Computed values

Task: estimate the SevenNet-l3i5 (machine-learned potential) result for FeAu2Ni in P4/mmm (remark: doubtful: it relaxed to a cell whose proportions differ from the given one's by over 8%).
Answer: formation enthalpy 0.23 eV atom⁻¹

Q: What does LDA give for MnIn2TiO6 in P-6m2?
A: The formation enthalpy is -2.25 eV atom⁻¹.